Calculated properties

L10 MnPd (P4/mmm) | LDA, by a search for non-collinear orders | total magnetization from a noncollinear calculation: 0.00 μB per formula unit
BaFe2O4 (Cmc21) | r²SCAN+U, by a search for non-collinear orders | total magnetization from a noncollinear calculation: 0.00 μB per formula unit
La2Mn3Cu9As7 (P-6) | r²SCAN, by a search for non-collinear orders | total magnetization from a noncollinear calculation: 0.00 μB per formula unit
Cu2FeO2(BO3) (P21/c) | r²SCAN+U, by a search for non-collinear orders | total magnetization from a noncollinear calculation: 0.00 μB per formula unit
cubic La4Ir6O19 (I23) | r²SCAN, by a search for non-collinear orders | total magnetization from a noncollinear calculation: 2.00 μB per formula unit
triclinic Fe9O10 (P-1) | r²SCAN+U, by a search for non-collinear orders | total magnetization from a noncollinear calculation: 0.00 μB per formula unit
orthorhombic MnFe3O5 (Cmcm) | r²SCAN+U, by a search for non-collinear orders | total magnetization from a noncollinear calculation: 0.35 μB per formula unit
monoclinic FeNbTe3 (P2_1/m) | r²SCAN+rVV10, by a search for non-collinear orders | total magnetization from a noncollinear calculation: 0.00 μB per formula unit